With r²SCAN+rVV10, we obtain for C15H14N4O (P-1, triclinic) a zz component of the O electric-field-gradient tensor in its principal axis system of 16.5 ×10²¹ V/m², an EFG asymmetry parameter η at the O site of 0.58, an unsigned quadrupole coupling constant (QCC) of O of 10.2 MHz and a highest ν_NQR(O) of 2.90 MHz.

With r²SCAN, we obtain for RbY(SO4)2 (P2/c, monoclinic) a zz component of the S electric-field-gradient tensor in its principal axis system of -2.96 ×10²¹ V/m², an EFG asymmetry parameter η at the S site of 0.95, an unsigned quadrupole coupling constant (QCC) of S of 4.97 MHz and a highest ν_NQR(S) of 2.84 MHz.

With r²SCAN+rVV10, we obtain for C11H6AgNO4 (P-1, triclinic) a zz component of the Ag electric-field-gradient tensor in its principal axis system of 11.5 ×10²¹ V/m², an EFG asymmetry parameter η at the Ag site of 0.86, a zz component of the N electric-field-gradient tensor in its principal axis system of -6.84 ×10²¹ V/m², an EFG asymmetry parameter η at the N site of 0.06, an unsigned quadrupole coupling constant (QCC) of N of 3.38 MHz and a highest ν_NQR(N) of 2.58 MHz.

With r²SCAN, we obtain for ZrTiCuIn (P4mm, tetragonal) a zz component of the Zr electric-field-gradient tensor in its principal axis system of 1.06 ×10²¹ V/m², an EFG asymmetry parameter η at the Zr site of 0.00, an unsigned quadrupole coupling constant (QCC) of Zr of 4.51 MHz, a highest ν_NQR(Zr) of 1.35 MHz, a zz component of the Ti electric-field-gradient tensor in its principal axis system of 0.98 ×10²¹ V/m² and an EFG asymmetry parameter η at the Ti site of 0.00.

Calculations on YCu2P2 (P-3m1, trigonal) with r²SCAN yield a zz component of the P electric-field-gradient tensor in its principal axis system of -0.01 ×10²¹ V/m².

Calculations on Rb2LiMnBr5 (Cmc21) with r²SCAN+U+rVV10 yield a zz component of the Li electric-field-gradient tensor in its principal axis system of 0.095 ×10²¹ V/m², an EFG asymmetry parameter η at the Li site of 0.75, an unsigned quadrupole coupling constant (QCC) of Li of 0.092 MHz, a highest ν_NQR(Li) of 0.050 MHz, a zz component of the Mn electric-field-gradient tensor in its principal axis system of -3.55 ×10²¹ V/m² and an EFG asymmetry parameter η at the Mn site of 0.57.

With r²SCAN+U, we obtain for V3Sb(PO4)4 (Pm, monoclinic) a zz component of the Sb electric-field-gradient tensor in its principal axis system of -10.6 ×10²¹ V/m², an EFG asymmetry parameter η at the Sb site of 0.53, an unsigned quadrupole coupling constant (QCC) of Sb of 139 MHz and a highest ν_NQR(Sb) of 39.6 MHz.

With r²SCAN, we obtain for Zr8Si (I4/mmm, tetragonal) a zz component of the Si electric-field-gradient tensor in its principal axis system of -1.09 ×10²¹ V/m² and an EFG asymmetry parameter η at the Si site of 0.00.

Calculations on Pr4O4(PO4)Cl (Pmn21, orthorhombic) with r²SCAN yield a zz component of the P electric-field-gradient tensor in its principal axis system of 0.98 ×10²¹ V/m², an EFG asymmetry parameter η at the P site of 0.58, a zz component of the Cl electric-field-gradient tensor in its principal axis system of -4.39 ×10²¹ V/m², an EFG asymmetry parameter η at the Cl site of 0.73, an unsigned quadrupole coupling constant (QCC) of Cl of 8.67 MHz and a highest ν_NQR(Cl) of 4.70 MHz.

With r²SCAN, we obtain for LaY2Rh3 (P-3m1, trigonal) a zz component of the La electric-field-gradient tensor in its principal axis system of 0.18 ×10²¹ V/m², an EFG asymmetry parameter η at the La site of 0.00, an unsigned quadrupole coupling constant (QCC) of La of 0.887 MHz, a highest ν_NQR(La) of 0.190 MHz, a zz component of the Y electric-field-gradient tensor in its principal axis system of 0.36 ×10²¹ V/m² and an EFG asymmetry parameter η at the Y site of 0.00.

With r²SCAN, we obtain for BaCaAuN (Cmcm) a zz component of the Ba electric-field-gradient tensor in its principal axis system of 10.8 ×10²¹ V/m², an EFG asymmetry parameter η at the Ba site of 0.18, an unsigned quadrupole coupling constant (QCC) of Ba of 61.4 MHz, a highest ν_NQR(Ba) of 30.9 MHz, a zz component of the Ca electric-field-gradient tensor in its principal axis system of -4.22 ×10²¹ V/m² and an EFG asymmetry parameter η at the Ca site of 0.90.

With r²SCAN, we obtain for Pd8Si2Bi (C2/m, monoclinic) a zz component of the Si electric-field-gradient tensor in its principal axis system of -0.88 ×10²¹ V/m², an EFG asymmetry parameter η at the Si site of 0.26, a zz component of the Bi electric-field-gradient tensor in its principal axis system of -32.7 ×10²¹ V/m², an EFG asymmetry parameter η at the Bi site of 0.45, an unsigned quadrupole coupling constant (QCC) of Bi of 334 MHz and a highest ν_NQR(Bi) of 54.7 MHz.

Calculations on CaMoO3 (P21/c, monoclinic) with r²SCAN+U yield a zz component of the Ca electric-field-gradient tensor in its principal axis system of -1.95 ×10²¹ V/m², an EFG asymmetry parameter η at the Ca site of 0.48, an unsigned quadrupole coupling constant (QCC) of Ca of 1.93 MHz and a highest ν_NQR(Ca) of 0.403 MHz.

With r²SCAN+rVV10, we obtain for C15H10ClN3O5 (P-1, triclinic) a zz component of the Cl electric-field-gradient tensor in its principal axis system of 35.1 ×10²¹ V/m², an EFG asymmetry parameter η at the Cl site of 0.17, an unsigned quadrupole coupling constant (QCC) of Cl of 69.4 MHz and a highest ν_NQR(Cl) of 34.9 MHz.

With r²SCAN, we obtain for Mo3Mn3Si2 (R32, rhombohedral) a zz component of the Mo electric-field-gradient tensor in its principal axis system of 3.90 ×10²¹ V/m², an EFG asymmetry parameter η at the Mo site of 0.24, an unsigned quadrupole coupling constant (QCC) of Mo of 2.07 MHz, a highest ν_NQR(Mo) of 0.615 MHz, a zz component of the Mn electric-field-gradient tensor in its principal axis system of -2.09 ×10²¹ V/m² and an EFG asymmetry parameter η at the Mn site of 0.60.

Calculations on Fe2NiB (Pnma, orthorhombic) with r²SCAN yield a zz component of the B electric-field-gradient tensor in its principal axis system of 0.37 ×10²¹ V/m², an EFG asymmetry parameter η at the B site of 0.88, an unsigned quadrupole coupling constant (QCC) of B of 0.364 MHz and a highest ν_NQR(B) of 0.204 MHz.

With r²SCAN+U, we obtain for Zn3MnF8 (Cm, monoclinic) a zz component of the Mn electric-field-gradient tensor in its principal axis system of -2.16 ×10²¹ V/m², an EFG asymmetry parameter η at the Mn site of 0.14, an unsigned quadrupole coupling constant (QCC) of Mn of 17.3 MHz and a highest ν_NQR(Mn) of 5.16 MHz.

Calculations on Sc6SnGe2Se3 (C2/m, monoclinic) with r²SCAN yield a zz component of the Sn electric-field-gradient tensor in its principal axis system of 8.45 ×10²¹ V/m², an EFG asymmetry parameter η at the Sn site of 0.66, a zz component of the Ge electric-field-gradient tensor in its principal axis system of -1.22 ×10²¹ V/m², an EFG asymmetry parameter η at the Ge site of 0.82, an unsigned quadrupole coupling constant (QCC) of Ge of 5.76 MHz and a highest ν_NQR(Ge) of 0.907 MHz.

Calculations on YHfZr2P4 (P2/m) with r²SCAN yield a zz component of the Y electric-field-gradient tensor in its principal axis system of -0.51 ×10²¹ V/m², an EFG asymmetry parameter η at the Y site of 0.32, a zz component of the Hf electric-field-gradient tensor in its principal axis system of -3.55 ×10²¹ V/m², an EFG asymmetry parameter η at the Hf site of 0.37, an unsigned quadrupole coupling constant (QCC) of Hf of 289 MHz and a highest ν_NQR(Hf) of 61.1 MHz.

With r²SCAN+U, we obtain for Ag2CuZnF6 (P21/c) a zz component of the Ag electric-field-gradient tensor in its principal axis system of -2.86 ×10²¹ V/m², an EFG asymmetry parameter η at the Ag site of 0.77, a zz component of the Cu electric-field-gradient tensor in its principal axis system of -25.1 ×10²¹ V/m², an EFG asymmetry parameter η at the Cu site of 0.03, an unsigned quadrupole coupling constant (QCC) of Cu of 133 MHz and a highest ν_NQR(Cu) of 66.7 MHz.

With r²SCAN, we obtain for ScNiRuSi2 (I-4m2) a zz component of the Sc electric-field-gradient tensor in its principal axis system of -1.17 ×10²¹ V/m², an EFG asymmetry parameter η at the Sc site of 0.00, an unsigned quadrupole coupling constant (QCC) of Sc of 6.24 MHz, a highest ν_NQR(Sc) of 1.34 MHz, a zz component of the Ni electric-field-gradient tensor in its principal axis system of -0.04 ×10²¹ V/m² and a zz component of the Ru electric-field-gradient tensor in its principal axis system of -1.16 ×10²¹ V/m².

With r²SCAN, we obtain for MgNiSb (Pnma, orthorhombic) a zz component of the Mg electric-field-gradient tensor in its principal axis system of 1.05 ×10²¹ V/m², an EFG asymmetry parameter η at the Mg site of 0.60, an unsigned quadrupole coupling constant (QCC) of Mg of 5.07 MHz, a highest ν_NQR(Mg) of 1.43 MHz, a zz component of the Ni electric-field-gradient tensor in its principal axis system of 1.64 ×10²¹ V/m² and an EFG asymmetry parameter η at the Ni site of 0.55.

Calculations on Ni4GeSi3 (P21/m) with r²SCAN yield a zz component of the Ge electric-field-gradient tensor in its principal axis system of -5.32 ×10²¹ V/m², an EFG asymmetry parameter η at the Ge site of 0.94, an unsigned quadrupole coupling constant (QCC) of Ge of 25.2 MHz and a highest ν_NQR(Ge) of 3.89 MHz.

With r²SCAN, we obtain for CaIr4Ge6 (I-42m) a zz component of the Ca electric-field-gradient tensor in its principal axis system of 4.44 ×10²¹ V/m², an EFG asymmetry parameter η at the Ca site of 0.00, an unsigned quadrupole coupling constant (QCC) of Ca of 4.38 MHz and a highest ν_NQR(Ca) of 0.938 MHz.